Relaxed structures from a DFT study of the etch step CF4(g) → CF3 (on 1 Si) + F (on 1 Si), with the surface's Si-Si parted (CF4 breaking its C-F bond) on bare Si(111), with adatoms and rest atoms (2×2)

They can include metastable forms and reference structures, such as a clean host or a free molecule. Learned potentials proposed many of the starting structures, and made any amorphous part.

A slab (CF4H12Si75), relaxed in r2SCAN+rVV10 with the first 36 atoms held:
92
Lattice="13.3149 0 0 -6.6574 11.531 0 0 0 27.5" pbc="T T F"
H 2.221 0.004 6
H 8.894 0.004 6.002
H 5.542 1.939 6.002
H 12.199 1.91 6.002
H 2.236 3.848 6.002
H 8.879 3.847 6
H -1.115 5.782 6.002
H 5.541 5.754 6.002
H -4.421 7.691 6.002
H 2.221 7.691 6
H -1.116 9.598 6.002
H 5.543 9.626 6.002
Si 2.219 0 7.497
Si 8.877 0 7.497
Si -1.11 1.922 7.497
Si 5.548 1.922 7.497
Si 2.219 3.844 7.497
Si 8.877 3.844 7.497
Si -1.11 5.766 7.497
Si 5.548 5.766 7.497
Si -4.438 7.687 7.497
Si 2.219 7.687 7.497
Si -1.11 9.609 7.497
Si 5.548 9.609 7.497
Si 0 0 8.282
Si 6.657 0 8.282
Si 3.329 1.922 8.282
Si 9.986 1.922 8.282
Si 0 3.844 8.282
Si 6.657 3.844 8.282
Si -3.329 5.766 8.282
Si 3.329 5.766 8.282
Si 0 7.687 8.282
Si 6.657 7.687 8.282
Si -3.329 9.609 8.282
Si 3.329 9.609 8.282
Si 0.071 0.002 10.625
Si 3.294 1.862 10.625
Si 9.952 1.985 10.625
Si 6.73 3.845 10.625
Si 9.952 5.706 10.625
Si 3.295 5.827 10.625
Si 0.072 7.689 10.625
Si 3.294 9.549 10.625
Si -3.363 9.672 10.625
Si 6.658 0.002 10.668
Si 0.001 3.845 10.669
Si 6.658 7.689 10.668
Si 11.096 0.001 11.065
Si 4.44 3.844 11.065
Si -2.218 7.688 11.065
Si 4.454 0.001 11.517
Si 1.103 1.936 11.518
Si 7.761 1.911 11.517
Si -2.204 3.845 11.518
Si 1.103 5.754 11.518
Si 7.761 5.78 11.517
Si 4.454 7.688 11.517
Si 1.103 9.623 11.518
Si 7.761 9.598 11.517
Si 11.099 0.008 13.332
Si 4.435 3.847 13.332
Si -2.213 7.693 13.332
Si 4.294 0.003 13.922
Si 1.183 1.8 13.923
Si 7.84 2.05 13.921
Si 10.953 3.848 13.922
Si 7.84 5.645 13.92
Si 1.184 5.893 13.923
Si 4.296 7.691 13.921
Si 1.185 9.487 13.922
Si -5.475 9.736 13.922
Si 8.986 0.003 14.449
Si 5.494 2.018 14.449
Si 5.495 5.675 14.442
Si -1.162 5.862 14.449
Si -4.328 7.69 14.442
Si -1.161 9.52 14.45
Si 5.494 9.707 14.441
Si 12.153 1.833 14.45
Si 2.328 3.846 14.45
Si 2.219 0.001 15.036
Si 8.877 3.848 15.034
Si 2.222 7.69 15.036
Si 11.097 0.001 15.728
Si 4.444 3.848 15.728
Si -2.221 7.691 15.729
F 7.3 6.617 17.476
F 5.405 7.659 17.484
F 7.255 8.779 17.456
C 6.657 7.689 17.916
F 6.669 7.702 19.237

A slab (CF4H12Si75), relaxed in r2SCAN+rVV10 with the first 36 atoms held:
92
Lattice="13.3149 0 0 -6.6574 11.531 0 0 0 27.5" pbc="T T F"
H 2.221 0.004 6
H 8.894 0.004 6.002
H 5.542 1.939 6.002
H 12.199 1.91 6.002
H 2.236 3.848 6.002
H 8.879 3.847 6
H -1.115 5.782 6.002
H 5.541 5.754 6.002
H -4.421 7.691 6.002
H 2.221 7.691 6
H -1.116 9.598 6.002
H 5.543 9.626 6.002
Si 2.219 0 7.497
Si 8.877 0 7.497
Si -1.11 1.922 7.497
Si 5.548 1.922 7.497
Si 2.219 3.844 7.497
Si 8.877 3.844 7.497
Si -1.11 5.766 7.497
Si 5.548 5.766 7.497
Si -4.438 7.687 7.497
Si 2.219 7.687 7.497
Si -1.11 9.609 7.497
Si 5.548 9.609 7.497
Si 0 0 8.282
Si 6.657 0 8.282
Si 3.329 1.922 8.282
Si 9.986 1.922 8.282
Si 0 3.844 8.282
Si 6.657 3.844 8.282
Si -3.329 5.766 8.282
Si 3.329 5.766 8.282
Si 0 7.687 8.282
Si 6.657 7.687 8.282
Si -3.329 9.609 8.282
Si 3.329 9.609 8.282
Si 0.071 0.001 10.625
Si 3.294 1.862 10.625
Si 9.952 1.984 10.626
Si 6.73 3.845 10.625
Si 9.952 5.705 10.625
Si 3.295 5.828 10.626
Si 0.071 7.689 10.626
Si 3.293 9.548 10.625
Si -3.363 9.672 10.626
Si 6.658 0.002 10.667
Si 0.001 3.845 10.666
Si 6.659 7.689 10.667
Si 11.096 0 11.063
Si 4.44 3.844 11.063
Si -2.219 7.688 11.065
Si 4.455 0.001 11.517
Si 1.102 1.937 11.516
Si 7.76 1.91 11.516
Si -2.202 3.845 11.517
Si 1.103 5.753 11.517
Si 7.76 5.78 11.516
Si 4.455 7.688 11.517
Si 1.102 9.624 11.517
Si 7.76 9.598 11.517
Si 11.098 0.004 13.329
Si 4.443 3.851 13.33
Si -2.214 7.693 13.333
Si 4.296 0.005 13.92
Si 1.183 1.803 13.919
Si 7.84 2.048 13.92
Si 10.956 3.847 13.92
Si 7.843 5.645 13.92
Si 1.183 5.891 13.922
Si 4.297 7.692 13.92
Si 1.183 9.488 13.92
Si -5.475 9.736 13.921
Si 8.986 0.003 14.446
Si 12.152 1.83 14.44
Si 5.495 2.02 14.447
Si 2.332 3.847 14.442
Si 5.498 5.677 14.446
Si -1.161 5.861 14.45
Si -4.328 7.691 14.447
Si -1.161 9.521 14.447
Si 5.495 9.706 14.447
Si 2.22 0.004 15.031
Si 8.88 3.846 15.03
Si 2.221 7.689 15.031
Si 11.098 0.006 15.727
Si 4.44 3.848 15.727
Si -2.218 7.691 15.73
F 0.031 3.652 17.135
F -0.018 1.737 18.142
F 1.805 2.899 18.119
C 0.485 2.959 18.176
F 0.116 3.56 19.294

A slab (CF4H12Si75), relaxed in r2SCAN+rVV10 with the first 36 atoms held:
92
Lattice="13.3149 0 0 -6.6574 11.531 0 0 0 27.5" pbc="T T F"
H 2.221 0.004 6
H 8.894 0.004 6.002
H 5.542 1.939 6.002
H 12.199 1.91 6.002
H 2.236 3.848 6.002
H 8.879 3.847 6
H -1.115 5.782 6.002
H 5.541 5.754 6.002
H -4.421 7.691 6.002
H 2.221 7.691 6
H -1.116 9.598 6.002
H 5.543 9.626 6.002
Si 2.219 0 7.497
Si 8.877 0 7.497
Si -1.11 1.922 7.497
Si 5.548 1.922 7.497
Si 2.219 3.844 7.497
Si 8.877 3.844 7.497
Si -1.11 5.766 7.497
Si 5.548 5.766 7.497
Si -4.438 7.687 7.497
Si 2.219 7.687 7.497
Si -1.11 9.609 7.497
Si 5.548 9.609 7.497
Si 0 0 8.282
Si 6.657 0 8.282
Si 3.329 1.922 8.282
Si 9.986 1.922 8.282
Si 0 3.844 8.282
Si 6.657 3.844 8.282
Si -3.329 5.766 8.282
Si 3.329 5.766 8.282
Si 0 7.687 8.282
Si 6.657 7.687 8.282
Si -3.329 9.609 8.282
Si 3.329 9.609 8.282
Si 0.071 0.002 10.626
Si 3.294 1.862 10.625
Si 9.952 1.984 10.626
Si 6.729 3.846 10.626
Si 9.951 5.705 10.625
Si 3.295 5.828 10.625
Si 0.071 7.689 10.626
Si 3.294 9.549 10.625
Si -3.363 9.672 10.626
Si 6.659 0.002 10.666
Si 0.001 3.845 10.667
Si 6.659 7.689 10.667
Si 11.096 0.001 11.065
Si 4.439 3.845 11.063
Si -2.219 7.687 11.064
Si 4.455 0.002 11.516
Si 1.103 1.937 11.517
Si 7.76 1.91 11.516
Si -2.203 3.845 11.517
Si 1.103 5.754 11.516
Si 7.76 5.781 11.517
Si 4.455 7.689 11.516
Si 1.103 9.624 11.516
Si 7.76 9.598 11.517
Si 11.1 0.009 13.333
Si 4.441 3.855 13.331
Si -2.216 7.694 13.331
Si 4.299 0.006 13.918
Si 1.185 1.802 13.921
Si 7.84 2.049 13.92
Si 10.955 3.849 13.921
Si 7.842 5.646 13.921
Si 1.183 5.892 13.92
Si 4.297 7.693 13.92
Si 1.185 9.49 13.919
Si -5.474 9.737 13.921
Si 8.986 0.004 14.446
Si 12.155 1.834 14.448
Si 5.494 2.022 14.439
Si 2.33 3.848 14.448
Si 5.497 5.678 14.448
Si -1.162 5.864 14.447
Si -4.328 7.692 14.448
Si -1.161 9.521 14.44
Si 5.495 9.708 14.447
Si 2.224 0.004 15.031
Si 8.878 3.847 15.031
Si 2.221 7.69 15.03
Si 11.095 0.003 15.73
Si 4.442 3.845 15.728
Si -2.215 7.694 15.729
F 5.951 0.217 17.297
F 0.837 10.248 17.513
C -0.167 10.859 18.123
F -1.083 9.969 18.468
F 0.28 11.478 19.202

A slab (CF4H12Si75), relaxed in r2SCAN+rVV10 with the first 36 atoms held:
92
Lattice="13.3149 0 0 -6.6574 11.531 0 0 0 27.5" pbc="T T F"
H 2.221 0.004 6
H 8.894 0.004 6.002
H 5.542 1.939 6.002
H 12.199 1.91 6.002
H 2.236 3.848 6.002
H 8.879 3.847 6
H -1.115 5.782 6.002
H 5.541 5.754 6.002
H -4.421 7.691 6.002
H 2.221 7.691 6
H -1.116 9.598 6.002
H 5.543 9.626 6.002
Si 2.219 0 7.497
Si 8.877 0 7.497
Si -1.11 1.922 7.497
Si 5.548 1.922 7.497
Si 2.219 3.844 7.497
Si 8.877 3.844 7.497
Si -1.11 5.766 7.497
Si 5.548 5.766 7.497
Si -4.438 7.687 7.497
Si 2.219 7.687 7.497
Si -1.11 9.609 7.497
Si 5.548 9.609 7.497
Si 0 0 8.282
Si 6.657 0 8.282
Si 3.329 1.922 8.282
Si 9.986 1.922 8.282
Si 0 3.844 8.282
Si 6.657 3.844 8.282
Si -3.329 5.766 8.282
Si 3.329 5.766 8.282
Si 0 7.687 8.282
Si 6.657 7.687 8.282
Si -3.329 9.609 8.282
Si 3.329 9.609 8.282
Si 3.306 1.868 10.629
Si 9.956 1.994 10.631
Si 6.735 3.853 10.63
Si 9.957 5.713 10.616
Si 3.285 5.829 10.632
Si 0.063 7.688 10.616
Si 3.285 9.549 10.63
Si -3.35 9.649 10.614
Si -6.597 11.525 10.629
Si -0.009 3.863 10.666
Si 6.654 7.675 10.665
Si 0.015 11.529 10.665
Si 11.085 0.002 11.072
Si 4.445 3.854 11.071
Si -2.213 7.679 11.087
Si 1.098 1.945 11.477
Si 7.761 1.913 11.519
Si -2.207 3.854 11.536
Si 1.097 5.762 11.536
Si 7.772 5.782 11.533
Si 4.451 7.69 11.52
Si 1.096 9.615 11.532
Si 7.765 9.585 11.49
Si -2.195 11.522 11.49
Si 11.08 0.01 13.342
Si 4.443 3.867 13.34
Si -2.214 7.685 13.314
Si 1.107 1.933 13.875
Si 7.85 2.055 13.926
Si 10.958 3.896 13.945
Si 7.86 5.664 13.94
Si 1.136 5.911 13.945
Si 4.285 7.686 13.926
Si 1.156 9.481 13.939
Si -5.529 9.575 13.891
Si -2.197 11.501 13.89
Si 12.099 1.847 14.473
Si 5.509 2.049 14.467
Si 2.341 3.9 14.472
Si 5.513 5.689 14.453
Si -1.203 5.931 14.543
Si -4.231 7.653 14.545
Si -1.179 9.416 14.544
Si 5.461 9.709 14.468
Si 2.307 11.525 14.454
Si -4.435 11.528 14.557
Si 8.877 3.851 15.038
Si 2.215 7.692 15.037
Si 11.07 0.004 15.75
Si 4.452 3.869 15.746
Si -2.213 7.682 15.937
C 2.22 0.002 16.509
F 2.837 1.095 17.024
F -3.805 10.456 17.031
F -5.692 11.527 17.025
F -2.222 7.699 17.534
